Computed values

* TaPd3 intermetallic (space group I4/mmm), on the lattice of TaNi3: r2SCAN meta-GGA density of states within about 0.2 eV of the Fermi energy 0.269 states/eV per atom, average Fermi velocity 6.621 10⁵ m/s, direction-averaged Drude plasma frequency 5.312 eV, basal-plane Drude plasma energy ħω_p 5.576 eV, intraband plasma frequency ωp (E ∥ c) 4.741 eV, directionally averaged resistivity–mean free path product 13.02 10⁻¹⁶ Ω m²
* A15 Mo3Ge: HSE06 hybrid DFT average volume per atom 14.8 Å³ per atom
* SnGeO4 (space group I-4m2), at 15 GPa: GGA-PBEsol lowest optical-branch frequency at the BZ center (negative for an imaginary mode) 167.8 1/cm
* Ca3AgGa2 (space group P4/mmm): GAM average volume per atom 26.5 Å³ per atom
* Ti3WAl4 intermetallic (space group C2/m): r²SCAN+SOC density of states within about 0.2 eV of the Fermi energy 0.656 states/eV per atom
* MgZn4Se3Te2 (space group R3m), +1% biaxial strain in the (0001) plane: HSE06 hybrid DFT lowest optical-branch frequency at the BZ center (negative for an imaginary mode) 29.41 1/cm
* TaPt2Ni intermetallic (space group I-4m2): DFT-LDA ΔHf -0.63 eV atom⁻¹
* Ag4HF3 (space group Pm-3m): PET-MAD-S 1.6+D3(BJ) (machine-learned potential) elastic tensor component C11 106.4 GPa, elastic tensor component C12 64.08 GPa, elastic tensor component C44 -7.96 GPa
* Ba2SrNAs (space group P4/mmm): HISS+SOC calculated direct gap Eg,dir 0.693 eV, mh* (harmonic average over directions) 0.425 m0
* NbTaRuC (niobium tantalum ruthenium carbide) (space group P-6m2): GGA-PBEsol (remark: without LO-TO splitting) highest-frequency Γ mode without LO–TO splitting 659 1/cm
* NbPt (space group Amm2), +0.5% uniaxial strain along [001]: r2SCAN meta-GGA largest Nb–ligand distance in the first coordination shell 3.079 Å
* Mg2Ni3PdAl2 intermetallic (space group I4mm): GGA-PBEsol ΔHf -0.51 eV atom⁻¹